the reaction Rh(CH2CHCH2)3* → Rh(CH2CHCH2)2* + CH2CHCH2* on Rh(211) precovered with 7.3 CO per nm², 1.78 nm² cell by rev-vdW-DF2 (remark: this method missed its lab check on clean surfaces' barriers; any barrier to entering the layer is left out) => energy of the transition state relative to the gas-phase reactant -2.51 eV
reaction Ti(CH3)2Cp2* → Ti(CH2)(CH3)Cp2* + H* on Si-terminated C54-TiSi2(111) precovered with 5.5 I per nm², in-plane cell area 1.82 nm² by optB88-vdW//rev-vdW-DF2 (remark: the same calculation in rev-vdW-DF2 missed its lab check on clean surfaces' barriers; the layer rearranges into a higher form than its reference, and a lower one may exist) => energy of the transition state relative to the gas-phase reactant 0.72 eV, energy of the transition state less that on the clean surface, both relative to the gas 0.90 eV
dissociation of adsorbed H2O into adsorbed OH and H on the Ru(0001) surface precovered with 1.9 MeCp ligands per nm², in-plane cell area 1.59 nm² by rev-vdW-DF2 (remark: this method missed its lab check on clean surfaces' barriers; any barrier to entering the layer is left out) => energy of the transition state relative to the gas-phase reactant 0.12 eV
the reaction Si2Cl6* → 2 SiCl3* on Si-terminated NiSi2(111) precovered with 7.8 Cl per nm², 1.15 nm² cell by RPBE//rev-vdW-DF2 (remark: only an estimate, as no saddle converged) => energy of the transition state relative to the gas-phase reactant 2.90 eV
bond cleavage in (CH3)2NNH2* yielding CH3N(CH2)NH2* and H* on the (111) facet of Ir after preadsorption of 1.9 C5H4Et per nm², in-plane cell area 1.61 nm² by RPBE//rev-vdW-DF2 (remark: any barrier to entering the layer is left out) => energy of the transition state relative to the gas-phase reactant 0.75 eV
reaction Cu(hfac)(cod)* → Cu(CF3C(O)CC(CF3)O)(cod)* + H* on Al-terminated θ-CuAl2(001) precovered with 21.9 Cu per nm², 1.83 nm² cell, cod: 1,5-cyclooctadiene, hfac: hexafluoroacetylacetonate by rev-vdW-DF2 (remark: this method missed its lab check on clean surfaces' barriers; the barrier may be far too high, as the path may not begin at the reactant's lowest pose; counts from the reactant's rearranged layer; the top may be too high, as its layer is in a higher form than the reactant's; the layer is metastable) => energy of the transition state relative to the gas-phase reactant -0.68 eV
reaction Pt(CH3)3(Cp)* → Pt(cyclo[CCHCHCHCH])(CH3)3* + H* on Si-terminated PtSi(011) (axes b < a < c) precovered with 5.7 Cl per nm², in-plane cell area 1.58 nm² by RPBE//rev-vdW-DF2 (remark: the surface itself rearranges; the layer rearranges into a higher form than its reference, and a lower one may exist) => energy of the transition state relative to the gas-phase reactant 2.78 eV
elementary step SiH2F2* → SiH2F* + F* at the Co/Si-terminated (110) surface of CoSi2 by rev-vdW-DF2 (remark: this method missed its lab check; a lower path, on which other bonds change too, may exist; it probably has a faster way to split; a reactant or product has no intact minimum) => energy of the transition state relative to the gas-phase reactant 0.55 eV
the reaction SiH3N(CH3)2* → N(CH3)2* + SiH3* on Si-terminated Mo3Si(110) precovered with 17.7 Mo per nm², 1.35 nm² cell by RPBE//rev-vdW-DF2 (remark: further bonds break past the saddle) => energy of the transition state relative to the gas-phase reactant -2.25 eV, energy of the transition state less that on the clean surface, both relative to the gas -2.74 eV
reaction ScCp2Cl* → Sc(cyclo[CCHCHCHCH])CpCl* + H* on Al/Sc-terminated Al3Sc(111) precovered with 15.3 Al per nm², in-plane cell area 2.03 nm² by RPBE//rev-vdW-DF2 (remark: the surface itself rearranges) => energy of the transition state relative to the gas-phase reactant 1.06 eV
reaction SiH3CH3* → CH3* + SiH3* on Si-terminated tetragonal MoSi2(112) precovered with 6.5 CH3 per nm², in-plane cell area 1.24 nm² by rev-vdW-DF2 (remark: this method missed its lab check on clean surfaces' barriers; the layer has a lower arrangement that the search missed; the barrier may be far too high, as the path may not begin at the reactant's lowest pose; the surface itself rearranges; counts from the reactant's rearranged layer; the top may be too high, as its layer is in a higher form than the reactant's; may include a further rebuilding of the surface) => energy of the transition state relative to the gas-phase reactant 2.67 eV, energy of the transition state less that on the clean surface, both relative to the gas 1.74 eV
reaction SiH3N(CH3)2* → N(CH3)2* + SiH3* on Ni-terminated δ-Ni2Si(100) (axes b < a < c) precovered with 22.9 Ni per nm², in-plane cell area 1.05 nm² by RPBE//rev-vdW-DF2 => energy of the transition state relative to the gas-phase reactant 0.39 eV, energy of the transition state less that on the clean surface, both relative to the gas 0.48 eV
reaction Si2H6* → 2 SiH3* on Si-terminated IrSi(011) (axes b < a < c) precovered with 5.1 F per nm², in-plane cell area 1.57 nm² by r2SCAN+rVV10//rev-vdW-DF2 (remark: the same calculation in rev-vdW-DF2 missed its lab check on clean surfaces' barriers; any barrier to entering the layer is left out; only an estimate, as no saddle converged; further bonds break past the saddle) => energy of the transition state relative to the gas-phase reactant -0.23 eV
the reaction SiHCl3* → SiHCl2* + Cl* on Si-terminated NbSi2(10-12) precovered with 7.8 CH3 per nm², 1.53 nm² cell by rev-vdW-DF2 (remark: this method missed its lab check on clean surfaces' barriers; the barrier may be too high, as the path starts above the reactants' lowest state; the surface itself rearranges; the layer rearranges into a higher form than its reference, and a lower one may exist; may include a further rebuilding of the surface; the barrier may be too low, as DFT didn't follow the whole path) => energy of the transition state relative to the gas-phase reactant 2.14 eV
the reaction SiH2Cl2* → SiHCl2* + H* on Si-terminated tetragonal WSi2(112) precovered with 4.8 CH3 per nm², 1.24 nm² cell by RPBE//rev-vdW-DF2 (remark: the surface itself rearranges; the saddle is mainly another motion than the bond's breaking) => energy of the transition state relative to the gas-phase reactant 2.01 eV, energy of the transition state less that on the clean surface, both relative to the gas 1.52 eV
the reaction CH3CH2OH* → CH3CHOH* + H* on Mo(110) precovered with 10.7 O per nm², 1.12 nm² cell by RPBE//rev-vdW-DF2 (remark: the layer has a lower arrangement that the search missed; any barrier to entering the layer is left out) => energy of the transition state relative to the gas-phase reactant 1.37 eV
reaction Ru(chd)(CO)3* → Ru(chd)(CO)2* + CO* on Al-terminated RuAl(100) precovered with 14.9 Al per nm², 1.61 nm² cell, chd: 1,3-cyclohexadiene by rev-vdW-DF2 (remark: this method missed its lab check on clean surfaces' barriers; the saddle has no imaginary mode on a rigid slab; the layer is metastable) => energy of the transition state relative to the gas-phase reactant -0.97 eV
the reaction SiH3N(CH3)2* → N(CH3)2* + SiH3* on Co/Si-terminated CoSi(100) precovered with 1.9 (EtCp) per nm², 1.56 nm² cell by r2SCAN+rVV10//rev-vdW-DF2 (remark: the same calculation in rev-vdW-DF2 missed its lab check on clean surfaces' barriers; the energy of spin polarization is rev-vdW-DF2's; only an estimate, as no saddle converged; the slab's lower magnetic state isn't used) => energy of the transition state relative to the gas-phase reactant -0.68 eV
elementary step TaI5* → TaI4* + I* on Al3Ta(110) (Al termination) with CH3 pre-adsorbed at 7.2 per nm², in-plane cell area 1.4 nm² by optB88-vdW//rev-vdW-DF2 (remark: the same calculation in rev-vdW-DF2 missed its lab check on clean surfaces' barriers; the layer has a lower arrangement that the search missed; the layer rearranges into a higher form than its reference, and a lower one may exist; any barrier to entering the layer is left out; only an estimate, as no saddle converged) => energy of the transition state relative to the gas-phase reactant -0.50 eV
SiH3OC(CH3)(CHC(CH3)(O))* → acac* + SiH3* on Pt(111), acac: acetylacetonate by optB88-vdW//rev-vdW-DF2 (remark: the same calculation in rev-vdW-DF2 missed its lab check; the path may rise further; it probably has a faster way to split; only an estimate, as no saddle converged; further bonds break past the saddle; the top lies below the separated reactants or products) => energy of the transition state relative to the gas-phase reactant -1.27 eV
the reaction cyclo[CH2CH2CH2CH2CH2]* → cyclo[CH2CH2CH2CH2CH]* + H* on Al-terminated NiAl(100) by RPBE//rev-vdW-DF2 => energy of the transition state relative to the gas-phase reactant 1.21 eV
the reaction Co(CO)3(NO)* → Co(CO)3* + NO* on Al/Co-terminated CoAl(110) precovered with 14.3 Al per nm², 0.91 nm² cell by rev-vdW-DF2 (remark: this method missed its lab check on clean surfaces' barriers; the surface itself rearranges; only an estimate, as no saddle converged) => energy of the transition state relative to the gas-phase reactant -2.49 eV
elementary step Si3H8(ads) → SiH3SiHSiH3(ads) + H(ads) on CsCl-structured RuSi(110) terminated by both Ru and Si, at PF3 precoverage of 3.1 nm⁻², in-plane cell area 0.97 nm² by rev-vdW-DF2 (remark: this method missed its lab check on clean surfaces' barriers) => energy of the transition state relative to the gas-phase reactant -1.66 eV, energy of the transition state less that on the clean surface, both relative to the gas 1.53 eV